Formula & Symmetry & Theory & Remark & ΔH$_{mix}$ relative to W$_2$Mo$_2$SeTe$_7$ (Cm) and W$_2$Mo$_2$STe$_7$ (Cm) [meV atom⁻¹] \\
\hline
ordered W$_{0.5}$Mo$_{0.5}$Se$_{0.125}$S$_{0.125}$Te$_{1.75}$ & P1 & SCAN+rVV10 & doubtful: it includes the strain energy of another functional's geometry & -0.341 \\